Task: estimate the r²SCAN with the gap of HSE06, with independent particles result for Li2ZrN2 (space group P-3m1).
Answer: extinction coefficient k of the film at 532 nm 0.00 and optical constant n of the film at a wavelength of 532 nm 2.72

Q: What does r²SCAN with the gap of HSE06, with independent particles give for K6Ti2O7 (space group P2_1/c)?
A: The extinction coefficient k of the film at 532 nm is 0.00 and the optical constant n of the film at a wavelength of 532 nm is 1.71.

Task: estimate the r²SCAN with the gap of HSE06, with independent particles result for orthorhombic ZnSiN2 (space group Pna2_1).
Answer: extinction coefficient k of the film at 532 nm 0.00 and optical constant n of the film at a wavelength of 532 nm 2.15

Task: estimate the r²SCAN with the gap of HSE06, with independent particles result for pyroxene-type BiGaO3.
Answer: extinction coefficient k of the film at 532 nm 0.00 and optical constant n of the film at a wavelength of 532 nm 2.21

Q: What does r²SCAN with the gap of HSE06, with independent particles give for SrBi4Ti4O15 (space group Cmc21)?
A: The extinction coefficient k of the film at 532 nm is 0.00 and the optical constant n of the film at a wavelength of 532 nm is 2.40.

Q: What does r²SCAN with the gap of HSE06, with independent particles give for LiBaAs (space group P-6m2)?
A: The extinction coefficient k of the film at 532 nm is 0.85 and the optical constant n of the film at a wavelength of 532 nm is 3.58.